First-principles data

α-quartz SiO2 (P3221), Hg on Si's site, charge +1, spin 3/2, about C1 symmetry by DD-PBE0 on HSE06 geometries (remark: a lower, rearranged state exists; the ground state is unsure) → net spin on all the Hg atoms 0.06 electrons, net spin on all the O atoms 2.96 electrons, net spin on all the Si atoms -0.02 electrons
beta-silicon nitride (P6_3/m), Hg at the Si position (Hg(Si)), q = -3, S = 1/2, approximate Cs symmetry by r2SCAN on HSE06 geometries (remark: this charge is never the stable one) → net spin on all the Hg atoms 0.45 electrons, net spin on all the N atoms 0.52 electrons, net spin on all the Si atoms 0.04 electrons